Ti0.5Mn0.5B2 (space group P6/mmm), disordered solid solution by DFT (r2SCAN) => mixing energy 56.1 meV/atom, interaction parameter 0.673 eV per shared site, density 4.88 g/cm³, volume above Vegard's law 1.1 %
Si2HI (space group P21) by r²SCAN+rVV10 => exfoliation energy 12.2 meV/Å², exfoliation energy 40 meV/atom, layer ionisation energy 5.26 eV, layer electron affinity 3.76 eV
La2O2Te (space group I4/mmm), N on Te's site by hybrid DFT (HSE06) => transition level above valence band (+1/-1) 1.84 eV, transition level below conduction band (+1/-1) 0.94 eV
SrY2O4 (space group Cmcm), O vacancy, site 4c at 0 0.45 0.25 by r²SCAN with HSE06 band edges (remark: further charges may be stable) => emission width at 300 K (hole capture at charge +1) 0.54 eV
Ti3Sn7O20 (space group Cmmm), Ti-site vacancy, 2a site at (0, 0, 0) by hybrid DFT (HSE06) (remark: further charges may be stable) => transition level above valence band (-1/-3) 1.78 eV, transition level below conduction band (-1/-3) 1.93 eV, transition level above valence band (-3/-4) 1.85 eV, transition level below conduction band (-3/-4) 1.86 eV
monoclinic hafnium dioxide (space group P21/c), Ca–H defect pair (Ca(Hf)–H(i)) by hybrid DFT (HSE06) (remark: the host may rearrange around Ca_Hf–H_i(+1)) => transition level above valence band (+1/-1) 0.90 eV, transition level below conduction band (+1/-1) 4.79 eV
MoS0.229Se1.771 (space group R3m), random alloy by r²SCAN+rVV10 => mean nearest neighbour distances (Mo–S) 2.41 Å, mean nearest neighbour distances (Mo–Se) 2.53 Å
aluminium nitride (AlN), interstitial Si diffusion, q = 0 by RPA+ on r²SCAN's orbitals (remark: this method missed its lab check) => migration barrier (within the (0 0 1) plane) 0.68 eV